At the MN15 level, tetragonal perovskite potassium metaniobate shows a calculated band gap of 4.65 eV.